{"compound": "InN6Sc2Y3", "space_group": "Cm, No. 8", "system": "N-site P (next to 2 In, 3 Sc and 1 Y), substituted fraction x = 1/12", "method": "DFT-LDA", "remark": "doubtful: it includes the strain energy of another functional's geometry", "substitution energy [eV]": 2.93}
{"compound": "Ag2CoRu", "space_group": "P-3m1, No. 164", "system": "Ag-site Mg (next to 9 Ag and 3 Ru), dopant: Mg, 6.25%", "method": "r²SCAN", "a-axis lattice constant [Å]": 2.737, "c-axis lattice parameter [Å]": 18.40, "average distance from the dopant site to its 12 nearest neighbors [Å]": 2.815, "volumetric strain based on volume per atom [%]": 0.104}
{"compound": "C2SiV4", "space_group": "Cmcm, No. 63", "system": "neutral Si vacancy defect, 42 atoms per supercell, pure elements as reference", "method": "MACE-MPA-0 (machine-learned potential)", "defect formation enthalpy ΔHf [eV]": 1.96}
{"compound": "ordered Cd0.875Hg0.125Se0.875Te0.125", "space_group": "P3m1, No. 156", "method": "r²SCAN", "calculated gap between the highest occupied and lowest unoccupied levels [eV]": 0.198}
{"compound": "Cu5Sc6Zn", "space_group": "Cmmm, No. 65", "method": "GGA-PBEsol", "remark": "without LO-TO splitting", "maximum zone-center phonon frequency (no LO-TO splitting) [cm-1]": 243}
{"compound": "A15 AuV3", "system": "vanadium-site Re, substituted fraction x = 1/24", "method": "GGA-PBEsol", "density of states N(E) averaged over approximately EF ± 0.4 eV [states/eV per atom]": 1.353, "spin polarization near the Fermi level [%]": 1.30, "net magnetic moment of the simulation cell (spin only) [μ_B]": 2.614, "highest spin magnetic moment among all atomic sites [μ_B]": 0.198}
{"compound": "Ti3Si4C7", "space_group": "R3m", "method": "PET-OMat-S+D3(BJ) (machine-learned potential)", "Voigt–Reuss–Hill shear modulus [GPa]": 68.89, "E_Hill [GPa]": 184.0, "c11 [GPa]": 351.7, "c12 [GPa]": 111.9, "c13 [GPa]": 89.08, "c33 [GPa]": 397.3}
{"compound": "ordered YIn0.5Al0.5N2", "space_group": "Pm, No. 6", "system": "neutral N vacancy defect (site 4 of 4), 32 atoms per supercell, pure elements as reference", "method": "vdW-DF", "remark": "doubtful: it includes the strain energy of another functional's geometry", "defect formation enthalpy ΔHf [eV]": 2.23}
{"compound": "Ba2Na2O2S4U", "space_group": "P-1, No. 2", "system": "Na-site Cd, dopant: Cd, 25%", "method": "GGA-PBEsol", "a-axis lattice constant [Å]": 6.433, "length of lattice vector b [Å]": 6.657, "c-axis lattice parameter [Å]": 6.681, "mean nearest-neighbor distance dNN of the dopant site [Å]": 2.587, "volumetric strain based on volume per atom [%]": 0.247}
{"compound": "ferroelectric LiO3Ta", "space_group": "R3c, No. 161", "system": "Li-site Ru, substituted fraction x = 1/8", "method": "PET-OMat-S (machine-learned potential)", "substitution energy [eV]": 5.09}
{"compound": "Al5Co6Ta", "space_group": "Cmmm, No. 65", "method": "GGA-PBEsol", "density of states N(E) averaged over approximately EF ± 0.4 eV [states/eV per atom]": 0.562, "spin polarization near the Fermi level [%]": 22.02, "highest spin magnetic moment among all atomic sites [μ_B]": 0.402}
{"compound": "AlGa2Rh4Y (10-10) surface", "space_group": "R-3m, No. 166", "system": "6.2 Å thin film", "method": "HSE12s", "work function [eV]": 3.86}